Simulation summary

Crystal	Case	Functional	Shortest Bi–N bond length, q = -3 [Å]	Bismuth displacement from the lattice site in the -3 charge state [Å]	Shortest Bi–N bond length, q = -5 [Å]	Bismuth displacement from the lattice site in the -5 charge state [Å]
beta-Si$_{3}$N$_{4}$	substitutional Bi on the Si site ($\mathrm{Bi_{Si}}$)	DD-RSH-CAM	2.20	2.06	2.27	2.15